First-principles data

* atomic O adsorbed on Al-terminated θ-CuAl2(001): rev-vdW-DF2 shortest bond from adsorbate O to surface Al 1.84 Å
* COOH/NiAl(110) with mixed Al/Ni termination: rev-vdW-DF2 shortest bond from adsorbate O to surface Al 1.89 Å, shortest bond from adsorbate C to surface Ni 1.89 Å, shortest bond from adsorbate C to surface Al 2.51 Å, longest O-C bond length within the adsorbate 1.34 Å, O-H bond length within the adsorbate 0.98 Å
* atomic O adsorbed on bare amorphous Al2O3, coverage 0.90 per nm²: r2SCAN+rVV10 (remark: one small patch, and a learned potential made the glass) shortest bond from adsorbate O to surface Al 1.74 Å, shortest bond from adsorbate O to surface O 1.55 Å